{"formula": "Ga3AlP4", "sg": "P-43m", "case": "Sb on Al's site, an ordered alloy", "xc": "HSE06", "emission width at 300 K (hole capture at charge +1) [eV]": 0.30}
{"formula": "zircon-type ZrSiO₄", "case": "Ga substituting for Si", "xc": "HSE06", "remark": "not checked against measurements", "emission width at 300 K (electron capture at charge 0) [eV]": 0.72}
{"formula": "rutile MgF2", "sg": "P42/mnm", "case": "Se on F's site", "xc": "HSE06", "remark": "not checked against measurements", "emission width at 300 K (hole capture at charge -1) [eV]": 0.85}
{"formula": "ordered Mg₀.₁₂₅Zn₀.₈₇₅Se", "sg": "No. 216", "case": "Nb substituting for Zn, an ordered alloy, on the 4b site with 4 Se neighbours at a mean 2.47 Å", "xc": "HSE06", "emission width at 300 K (electron capture at charge +2) [eV]": 0.30}